formula  symmetry  functional  remark  magnetic moment [μ_B/atom]
Te2 Zr3  I4/mmm  r²SCAN+D4  -  0.0
B1 Ca3 O3 Sb1  P63/mmc  r²SCAN+rVV10  -  0.0
Ag1 Ir1 S2  R-3m  r²SCAN  -  0.0
ScSn3  Pm-3m  r²SCAN+rVV10  -  0.0
B1 C1 Mo1 Nb1  Cmcm  r²SCAN  -  0.0
LaBiO2I2  P4mm  optB86b-vdW  -  0.0
Bi3 O7 Ta1  C2221  r²SCAN  -  0.0
Sc5 Si6  Cmcm  r²SCAN  -  0.0
Mg6Cu16Si7-type Ta6Ni16Ge7  -  r²SCAN  -  0.0
Ir2 Li1 Pr2  Immm  PBEsol  4f moments left out  0.0
BaSeO4 (barium selenate)  Pnma  r²SCAN  -  0.0
Ni1 Tc3  Pm-3m  r²SCAN  -  0.0
Be3 Pt5  P4/mmm  r²SCAN  -  0.0
Al2 Se1 Sn1  I-42d  r²SCAN  -  0.0
Cu1 Lu1 Te2  P3m1  r²SCAN+rVV10  -  0.0
Ta1 V2  P63/mmc  r²SCAN  -  0.0
Ag3 Ir1 Rh2 S6  C2/m  r²SCAN  -  0.0
Cu4 Si6 Zr3  I4/mmm  r²SCAN  -  0.0
Mn1 Ni8 O32 Rh15  P1  r²SCAN+U  the magnetic order is undecided  0.1
Hf3 N4 Sc2  C2/m  r²SCAN  -  0.0
C5 Hf4 Zr2  C2/m  r²SCAN  -  0.0
Be1 Cl4 Cu2  I-42m  r²SCAN  -  0.0
Al1 Ir3 Sc2  Cmmm  PBEsol  -  0.0
1T-tantalum carbosulfide  -  vdW-DF-cx  -  0.0